DFT results

Zn₃Au₃Ag₂(104) (P4mm) by DFT (r2SCAN) → surface energy γ 0.91 J/m²
Ag2CdSiTeSe3 (Cm), (111) surface by DFT (r2SCAN) → surface energy γ 0.29 J/m²
AlBiSeCl₄(101) (I4̄) by r2SCAN+rVV10 → surface energy γ 0.19 J/m²
Ca3Al2Si3O12 (Ia-3d), (100) surface by DFT (r2SCAN) → surface energy γ 1.79 J/m²
BiAu₂Ca₃(210) (Pnma) by r2SCAN+rVV10 → surface energy γ 0.79 J/m²
Zn₉Ni₃Sc(001) (C2/m), spin polarisation off by DFT (r2SCAN) → surface energy γ 1.32 J/m²
SnMgN₂(110) (Pna2₁) by DFT (r2SCAN) (remark: may be polar) → surface energy γ 1.84 J/m²
Ba₃SeO₆(311̄) (C2/m) by DFT (r2SCAN) → surface energy γ 0.64 J/m²
Zn₂Ca(031) (Imma) by DFT (r2SCAN) → surface energy γ 0.93 J/m²
BaTe₃(210) (P4̄2₁m) by r2SCAN+rVV10 → surface energy γ 0.48 J/m²
Ti5Si2N3 (R-3m), (01-15) surface by DFT (r2SCAN) → surface energy γ 1.86 J/m²
Mg3ZnO4 (Cm), (10-1) surface by DFT (r2SCAN) → surface energy γ 1.41 J/m²
CuHo₂KSe₄(131) (Cmcm) by DFT (r2SCAN) → surface energy γ 0.55 J/m²
ScInO3 (P63cm), (10-10) surface by DFT (r2SCAN) → surface energy γ 1.04 J/m²
CuRh₂(011̄1) (P3̄m1) by DFT (r2SCAN) → surface energy γ 2.04 J/m²
Sn₆PdBa₂(112̄0) (P3̄m1) by DFT (r2SCAN) → surface energy γ 0.44 J/m²